The (100) surface of Mn<sub>11</sub>Pb<sub>8</sub> in Pnma was studied in DFT-r2SCAN (remark: on the Mn side of (100), next to Mn, at a higher saddle than the lowest, with the bond at 1.11 Å), where its E<sub>TS</sub> for H<sub>2</sub> dissociation in r2SCAN equals 0.17 eV.

The (110) surface of ZrZn in Pm-3m was studied in DFT-r2SCAN (remark: on (110), next to Zr, at a higher saddle than the lowest, with the bond at 0.89 Å), where its E<sub>TS</sub> for H<sub>2</sub> dissociation in r2SCAN equals -0.23 eV.

Within DFT-r2SCAN, the (001) surface of La<sub>4</sub>Sb<sub>3</sub>Te in I4/mmm (remark: on the La2SbTe side of (001), next to La and Sb, at a higher saddle than the lowest, with the bond at 0.87 Å) is found to have an E<sub>TS</sub> for H<sub>2</sub> dissociation in r2SCAN of 1.31 eV.